First-principles data

At the r2SCAN, against HSE06's band edges level, Co substituting for Mg (Co_{Mg}) in MgZnTiO4 in P4122, No. 91 shows a defect's donor level, below the conduction-band bottom of 1.88 eV, a defect's acceptor level, above the valence-band top of 3.83 eV and a depth of Co's deepest level of 1.88 eV.
According to DFT (LDA), a dilute As solute in Mo8Si15As in P4mm has a heat of solution of the dopant of 0.19 eV, a heat of solution of the dopant at saturation of 0.54 eV and a change of volume by one atom of the dopant of 2.5 Å³.
At the DFT-r2SCAN level, Sc8Si5 in I4/mcm shows a volume of 19.5 Å³/atom.
According to DFT-r2SCAN, TaWN2 in R-3m, No. 166 has a volume of 12.0 Å³/atom.
According to DFT-r2SCAN, the (010) surface of Fe2Pd7 in Fmmm has a work function of 4.66 eV.
According to DFT-r2SCAN, B3P in Pa-3, No. 205 has a magnetic moment of 0.00 μB/atom.
At the DFT-r2SCAN level, a neutral N-site vacancy (V_{N}) in RbB4CN3 in Pccn, No. 56 shows a change of the net moment by a vacancy of 1 μB.
According to DD-r2SCANH with spin-orbit coupling, SnGe2Si in I-42d, No. 122 has an excess of the least direct gap over the band gap by DD-r2SCANH of 0.12 eV.
At the DFT-r2SCAN level, NaTa12Nb4W5TeSe in Amm2, No. 38 shows a formation energy of -0.16 eV/atom.
At the the study of a defect (r2SCAN, against HSE06's band edges) level, B substituting for Si (B_{Si}) in BaGeSi5N8 in Cm, No. 8 shows a dopant's formation energy in mid-gap of 0.52 eV.
At the HSEsol level, ZrTaRu2 in P4/mmm, No. 123 shows a volume of 15.9 Å³/atom.
At the DFT-r2SCAN level, CoNb11As4Te12 in Pm, No. 6 shows a volume of 24.4 Å³/atom.
At the DFT-r2SCAN level, Hf15WC16 in Im-3m, No. 229 shows a magnetic moment of 0.00 μB/atom.
At the DFT-r2SCAN level, the CaLaGe3(131) surface in Cmcm, No. 63 shows a surface energy of 0.58 J/m2.
At the DFT-r2SCAN level, Cs8(NO2)(N3)7 in Pmm2, No. 25 shows a hole self-trapping energy of 1.47 eV and a depth of the self-trapped hole's level of 2.99 eV.
According to DFT-r2SCAN, La3Pd12ThS16 in Fm-3, No. 202 has a volume of 19.3 Å³/atom.